HSE run on TaNb2C2 in R-3m, (11-20) surface, 6.3 Å film finished: E_vac − E_F = 3.31 eV
r²SCAN run on InSiTe3, Ge substituting for In in a sheet, 1 in 6 finished: E_vac − E_F = 5.24 eV
r²SCAN+D3(BJ) run on NbVB(100) surface in I4/mmm, 8.2 Å film finished: E_vac − E_F = 3.98 eV
GGA-PBEsol run on VNi8(101) surface in I4/mmm, 9.4 Å film finished: E_vac − E_F = 4.90 eV